| crystal | case | theory | remark | standard Gibbs energy change at 25 °C [kJ mol⁻¹] |
|---|---|---|---|---|
| aqueous conversion of [Cr(C2H7O7P2)(H2O)5]²⁺ (octahedral, quartet, ligand bound by 1 phosphoryl O, protonated at alcohol O and phosphoryl O ×3) to [Cr(C2H7O7P2)(H2O)4]²⁺ (octahedral, quartet, ligand bound by 2 phosphoryl O, protonated at alcohol O and phosphoryl O ×3) | balanced by liquid water; ligand, in any protonation state: 1-hydroxyethane-1,1-diphosphonate | r²SCAN-D4/SMD//B3LYP-D4 with no outer waters | not checked against measurements | -5.5 |
| aqueous conversion of [WO2(C3H3O4)2(H2O)] (distorted octahedral, singlet, ligand bound by 3 carboxyl O, protonated at carboxyl O ×2) to [WO2(C3H3O4)(C3H4O4)(OH)] (octahedral, singlet, ligand bound by 3 carboxyl O, protonated at carboxyl O ×3) | balanced by liquid water; ligand, in any protonation state: malonate | LC-ωPBE-D3(BJ)/SMD//B3LYP-D4 with no outer waters | not checked against measurements | -12.9 |
| aqueous conversion of [Hf(C4H5NO4)(OH)2(H2O)3] (dodecahedral, singlet, ligand bound by 1 amine N and 2 carboxyl O) to [Hf(C4H5NO4)(OH)2(H2O)2] (pentagonal bipyramidal, singlet, ligand bound by 1 amine N and 2 carboxyl O) | balanced by liquid water; ligand, in any protonation state: iminodiacetate | PBE0-D3(BJ)/SMD//B3LYP-D4 with no outer waters | not checked against measurements | -27.6 |
| aqueous conversion of [B(C2H4NO2)(C2H5NO2)(OH)2] (tetrahedral, singlet, ligand bound by 1 amine N and 1 carboxyl O, protonated at amine N) to [B(C2H4NO2)2(OH)] (tetrahedral, singlet, ligand bound by 2 amine N and 1 carboxyl O) | balanced by liquid water; ligand, in any protonation state: glycinate | r²SCAN-D4/SMD//B3LYP-D4 with no outer waters | not checked against measurements | 7.5 |
| aqueous conversion of [Hf(C4H2O4)(OH)2(H2O)5] (dodecahedral, singlet, ligand bound by 1 carboxyl O) to [Hf(C4H2O4)(OH)2(H2O)2] (octahedral, singlet, ligand bound by 2 carboxyl O) | balanced by liquid water; ligand, in any protonation state: maleate | PBE0-D3(BJ)/SMD//B3LYP-D4 with no outer waters | not checked against measurements | -46.0 |
| aqueous conversion of [Ti(C6H4O2)(H2O)4]⁺ (octahedral, doublet, ligand bound by 2 phenolic O) to [Ti(C6H5O2)(OH)(H2O)3]⁺ (octahedral, doublet, ligand bound by 1 phenolic O and 1 phenolic OH, protonated at coordinated phenolic O) | balanced by liquid water; ligand, in any protonation state: catecholate | ωB97M-V/SMD//B3LYP-D4 with no outer waters | not checked against measurements | 7.0 |
| aqueous conversion of [WO2(C2H3O2)(OH)(H2O)2] (distorted octahedral, singlet, ligand bound by 1 carboxyl O) to [WO2(C2H4O2)(OH)2(H2O)] (octahedral, singlet, ligand bound by 1 carboxyl O, protonated at carboxyl O) | balanced by liquid water; ligand, in any protonation state: acetate | PBE0-D3(BJ)/SMD//B3LYP-D4 with no outer waters | not checked against measurements | -5.4 |
| aqueous conversion of [Ru(NO3)(OH)3(H2O)2] (octahedral, triplet, ligand bound by 1 O) to [Ru(NO3)(OH)3(H2O)2] (octahedral, singlet, ligand bound by 1 O) | ligand, in any protonation state: nitrate | ωB97M-V/SMD//B3LYP-D4 with no outer waters | not checked against measurements | 8.3 |
| aqueous conversion of [Sn(C2HO4)(H2O)3]⁺ (roughly square pyramidal, singlet, ligand bound by 2 carboxyl O, protonated at carboxyl O) to [Sn(C2HO4)(H2O)2]⁺ (seesaw, singlet, ligand bound by 2 carboxyl O, protonated at carboxyl O) | balanced by liquid water; ligand, in any protonation state: oxalate | PBE0-D3(BJ)/SMD//B3LYP-D4 with no outer waters | not checked against measurements | -4.9 |
| aqueous conversion of [TiO(C2H3NO2)(OH)2]²⁻ (distorted square pyramidal, singlet, ligand bound by 1 O on N and 1 carbonyl O) to [Ti(C2H3NO2)(OH)4]²⁻ (octahedral, singlet, ligand bound by 1 O on N and 1 carbonyl O) | balanced by liquid water; ligand, in any protonation state: acetohydroxamate | ωB97M-V/SMD//B3LYP-D4 with no outer waters | not checked against measurements | 12.6 |
| aqueous conversion of [Zr(H3SiO4)(OH)2(H2O)3]⁺ (octahedral, singlet, ligand bound by 1 O, protonated at O ×3) to [Zr(H3SiO4)(OH)2(H2O)5]⁺ (dodecahedral, singlet, ligand bound by 1 O, protonated at O ×3) | balanced by liquid water; ligand, in any protonation state: silicate | ωB97M-V/SMD//B3LYP-D4 with 12 explicit outer waters and a learned potential's vibrations | not checked against measurements; unsure by about 10 kJ/mol | 11.0 |
| aqueous conversion of [MoO2(C7H4O3)(OH)(H2O)]⁻ (distorted octahedral, singlet, ligand bound by 1 carboxyl O and 1 phenolic O) to [MoO2(C7H4O3)(OH)]⁻ (trigonal bipyramidal, singlet, ligand bound by 1 carboxyl O and 1 phenolic O) | balanced by liquid water; ligand, in any protonation state: salicylate | LC-ωPBE-D3(BJ)/SMD//B3LYP-D4 with no outer waters | not checked against measurements | -7.7 |
| aqueous conversion of [Sn(H2PO4)2(H2O)] (distorted trigonal pyramidal, singlet, ligand bound by 2 phosphoryl O, protonated at phosphoryl O ×4) to [Sn(H2PO4)2(H2O)2] (seesaw, singlet, ligand bound by 2 phosphoryl O, protonated at phosphoryl O ×4) | balanced by liquid water; ligand, in any protonation state: phosphate | LC-ωPBE-D3(BJ)/SMD//B3LYP-D4 with no outer waters | not checked against measurements | 12.9 |
| aqueous conversion of [Mg(C4H3O6)(H2O)4]⁻ (octahedral, singlet, ligand bound by 1 alcohol O and 1 alcohol OH, protonated at coordinated alcohol O) to [Mg(C4H3O6)(H2O)3]⁻ (octahedral, singlet, ligand bound by 1 alcohol O, 1 alcohol OH and 1 carboxyl O, protonated at coordinated alcohol O) | balanced by liquid water; ligand, in any protonation state: L-tartrate | ωB97M-V/SMD//B3LYP-D4 with 12 explicit outer waters and a learned potential's vibrations | not checked against measurements; unsure by about 10 kJ/mol | 7.0 |
| aqueous conversion of [Hg(C2H3O2)(OH)(H2O)2] (distorted seesaw, singlet, ligand bound by 1 carboxyl O) to [Hg(C2H3O2)(OH)(H2O)] (T-shaped, singlet, ligand bound by 1 carboxyl O) | balanced by liquid water; ligand, in any protonation state: acetate | ωB97M-V/SMD//B3LYP-D4 with no outer waters | not checked against measurements | -8.2 |
| aqueous conversion of [Ba(OH)(H2O)7]⁺ (dodecahedral, singlet) to [Ba(OH)(H2O)6]⁺ (pentagonal bipyramidal, singlet) | any H2O consumed or released counted as liquid water | LC-ωPBE-D3(BJ)/SMD//B3LYP-D4 with no outer waters | not checked against measurements | 7.6 |
| the aqueous conversion of [Ti(C3H2O4)(H2O)4]⁺ (octahedral, doublet, ligand bound by 2 carboxyl O) to [Ti(C3H3O4)(OH)(H2O)4]⁺ (octahedral, doublet, ligand bound by 1 carboxyl O, protonated at carboxyl O) | balanced by liquid water; ligand, in any protonation state: malonate | r²SCAN-D4/SMD//B3LYP-D4 with no outer waters | not checked against measurements | 9.9 |
| the aqueous conversion of [Ga(C6H15NO3)(H2O)5]³⁺ (octahedral, singlet, ligand bound by 1 alcohol O, protonated at alcohol O ×2 and amine N) to [Ga(C6H16NO3)(OH)(H2O)4]³⁺ (octahedral, singlet, ligand bound by 1 alcohol OH, protonated at alcohol O ×2, amine N and coordinated alcohol O) | balanced by liquid water; ligand, in any protonation state: triethanolamine | r²SCAN-D4/SMD//B3LYP-D4 with no outer waters | not checked against measurements | 13.2 |
| aqueous conversion of [Ce(C3H2O4)2(OH)(H2O)2]²⁻ (capped trigonal prismatic, doublet, ligand bound by 4 carboxyl O) to [Ce(C3H2O4)2(OH)(H2O)3]²⁻ (dodecahedral, doublet, ligand bound by 4 carboxyl O) | balanced by liquid water; ligand, in any protonation state: malonate | ωB97M-V/SMD//B3LYP-D4 with 12 explicit outer waters and a learned potential's vibrations | not checked against measurements; unsure by about 10 kJ/mol | 2.0 |
| aqueous conversion of [ScCl(H2O)5]²⁺ (octahedral, singlet) to [ScCl(H2O)6]²⁺ (pentagonal bipyramidal, singlet) | any H2O consumed or released counted as liquid water | PBE0-D3(BJ)/SMD//B3LYP-D4 with no outer waters | not checked against measurements | 16.1 |
| the aqueous conversion of [Ta(C6H10NO4)(OH)2(H2O)] (distorted pentagonal bipyramidal, singlet, ligand bound by 2 alcohol O, 1 amine N and 1 carboxyl O) to [Ta(C6H10NO4)(OH)2] (octahedral, singlet, ligand bound by 2 alcohol O, 1 amine N and 1 carboxyl O) | balanced by liquid water; ligand, in any protonation state: bicinate | r²SCAN-D4/SMD//B3LYP-D4 with no outer waters | not checked against measurements | -13.9 |
| aqueous conversion of [Sc(C10H12N2O8)(H2O)]⁻ (distorted pentagonal bipyramidal, singlet, ligand bound by 2 amine N and 4 carboxyl O) to [Sc(C10H12N2O8)(H2O)2]⁻ (dodecahedral, singlet, ligand bound by 2 amine N and 4 carboxyl O) | balanced by liquid water; ligand, in any protonation state: ethylenediaminetetraacetate | ωB97M-V/SMD//B3LYP-D4 with no outer waters | not checked against measurements | 5.7 |
| aqueous conversion of [Ru(C6H4O2)3]³⁻ (octahedral, doublet, ligand bound by 6 phenolic O) to [Ru(C6H4O2)2(C6H5O2)(OH)]³⁻ (octahedral, doublet, ligand bound by 5 phenolic O, protonated at phenolic O) | balanced by liquid water; ligand, in any protonation state: catecholate | PBE0-D3(BJ)/SMD//B3LYP-D4 with no outer waters | not checked against measurements | 17.5 |
| the aqueous conversion of [Ce(C4H2O4)(H2O)8]⁺ (capped square antiprismatic, doublet, ligand bound by 1 carboxyl O) to [Ce(C4H2O4)(H2O)7]⁺ (dodecahedral, doublet, ligand bound by 1 carboxyl O) | balanced by liquid water; ligand, in any protonation state: maleate | PBE0-D3(BJ)/SMD//B3LYP-D4 with no outer waters | not checked against measurements | -11.0 |
| aqueous conversion of [Sb(H2PO4)2(OH)(H2O)] (seesaw, singlet, ligand bound by 2 phosphoryl O, protonated at phosphoryl O ×4) to [Sb(HPO4)(H2PO4)(H2O)2] (seesaw, singlet, ligand bound by 2 phosphoryl O, protonated at phosphoryl O ×3) | balanced by liquid water; ligand, in any protonation state: phosphate | r²SCAN-D4/SMD//B3LYP-D4 with no outer waters | not checked against measurements | 4.2 |
| the aqueous conversion of [CuI2(H2O)]⁻ (distorted trigonal planar, singlet) to [CuI2]⁻ (linear, singlet) | balanced by liquid water | PBE0-D3(BJ)/SMD//B3LYP-D4 with no outer waters | not checked against measurements | -11.9 |
| aqueous conversion of [Fe(C2H8N2)3]³⁺ (octahedral, doublet, ligand bound by 6 amine N) to [Fe(C2H8N2)3]³⁺ (octahedral, sextet, ligand bound by 6 amine N) | ligand, in any protonation state: ethylenediamine | ωB97M-V/SMD//B3LYP-D4 with no outer waters | not checked against measurements | 25.9 |
| aqueous conversion of [Pd(C2H7NO)2]²⁺ (square planar, singlet, ligand bound by 2 alcohol OH and 2 amine N, protonated at coordinated alcohol O ×2) to [Pd(C2H7NO)2(H2O)2]²⁺ (square planar, singlet, ligand bound by 2 amine N, protonated at alcohol O ×2) | balanced by liquid water; ligand, in any protonation state: ethanolamine | r²SCAN-D4/SMD//B3LYP-D4 with no outer waters | not checked against measurements | 13.0 |
| aqueous conversion of [Ru(C2H3O2)(OH)(H2O)4] (octahedral, singlet, ligand bound by 1 carboxyl O) to [Ru(C2H3O2)(OH)(H2O)3] (octahedral, singlet, ligand bound by 2 carboxyl O) | balanced by liquid water; ligand, in any protonation state: acetate | PBE0-D3(BJ)/SMD//B3LYP-D4 with no outer waters | not checked against measurements | 11.5 |
| aqueous conversion of [Y(C2H3O2)(OH)(H2O)5]⁺ (distorted dodecahedral, singlet, ligand bound by 2 carboxyl O) to [Y(C2H3O2)(OH)(H2O)6]⁺ (square antiprismatic, singlet, ligand bound by 1 carboxyl O) | balanced by liquid water; ligand, in any protonation state: acetate | ωB97M-V/SMD//B3LYP-D4 with no outer waters | not checked against measurements | 13.4 |
| aqueous conversion of [Zr(C2H3O2)(OH)(H2O)5]²⁺ (dodecahedral, singlet, ligand bound by 2 carboxyl O) to [Zr(C2H3O2)(OH)(H2O)6]²⁺ (dodecahedral, singlet, ligand bound by 1 carboxyl O) | balanced by liquid water; ligand, in any protonation state: acetate | LC-ωPBE-D3(BJ)/SMD//B3LYP-D4 with no outer waters | not checked against measurements | 22.6 |
| aqueous conversion of [Hg(C2HO4)(H2O)5]⁺ (octahedral, singlet, ligand bound by 1 carboxyl O, protonated at carboxyl O) to [Hg(C2HO4)(H2O)3]⁺ (trigonal bipyramidal, singlet, ligand bound by 2 carboxyl O, protonated at carboxyl O) | balanced by liquid water; ligand, in any protonation state: oxalate | r²SCAN-D4/SMD//B3LYP-D4 with no outer waters | not checked against measurements | 6.0 |